DFT results

compound & symmetry & theory & remark & result \\
\hline
AgInOS & P3m1 & MACE-MPA-0 (machine-learned potential) & doubtful: it relaxed to a cell whose proportions differ from the given one's by over 8% & elastic modulus C$_{11}$ 71.77 GPa; elastic modulus C$_{12}$ 44.05 GPa; elastic modulus C$_{13}$ 56.49 GPa; elastic modulus C$_{33}$ 101.1 GPa; elastic modulus C$_{44}$ -1.03 GPa \\
AgCuPdSn & F-43m & MACE-MPA-0 (machine-learned potential) & - & elastic modulus C$_{11}$ 92.44 GPa; elastic modulus C$_{12}$ 105.3 GPa; elastic modulus C$_{44}$ 44.56 GPa \\
lanthanum lutetium oxide & P3m1 & SevenNet-l3i5 (machine-learned potential) & - & elastic modulus C$_{11}$ 191.7 GPa; elastic modulus C$_{12}$ 141.1 GPa; elastic modulus C$_{13}$ 76.13 GPa; elastic modulus C$_{33}$ 140.3 GPa; elastic modulus C$_{44}$ 56.10 GPa \\
In$_3$BP$_3$Sb & P3m1 & PET-OMat-S (machine-learned potential) & - & elastic modulus C$_{11}$ 53.63 GPa; elastic modulus C$_{12}$ 54.22 GPa; elastic modulus C$_{13}$ 42.91 GPa; elastic modulus C$_{33}$ 135.0 GPa; elastic modulus C$_{44}$ 23.20 GPa \\
bcc titanium & - & DFT (PBEsol) & doubtful: the cell is unstable against strain in DFT & elastic modulus C$_{11}$ 100.8 GPa; elastic modulus C$_{12}$ 119.5 GPa; elastic modulus C$_{44}$ 39.19 GPa \\
Mo$_2$RuCo & P3m1 & MACE-MPA-0 (machine-learned potential) & - & elastic modulus C$_{11}$ 296.0 GPa; elastic modulus C$_{12}$ 237.7 GPa; elastic modulus C$_{13}$ 159.6 GPa; elastic modulus C$_{33}$ 379.1 GPa; elastic modulus C$_{44}$ 6.57 GPa \\
Cu$_2$SnGeO$_6$ & R3 & MACE-MPA-0 (machine-learned potential) & - & elastic modulus C$_{11}$ 234.4 GPa; elastic modulus C$_{12}$ 155.3 GPa; elastic modulus C$_{13}$ 93.39 GPa; elastic modulus C$_{33}$ 203.0 GPa; elastic modulus C$_{44}$ -6.20 GPa \\
Co$_2$NiSn & Fm-3m & MACE-MPA-0 (machine-learned potential) & - & elastic modulus C$_{11}$ 176.9 GPa; elastic modulus C$_{12}$ 178.2 GPa; elastic modulus C$_{44}$ 99.52 GPa \\